Simulation summary

## amorphous InGaZnO4 of low density (5.24 g/cm³), In atom (bonded to 5 O at 2.04 to 2.14 Å), defect-free, quenched sample 4
HSE06 on r2SCAN geometries results
remark: such values missed their lab check, which had only other elements; a learned potential made the glass
¹¹⁵In NMR quadrupolar coupling parameter C_Q: 225 MHz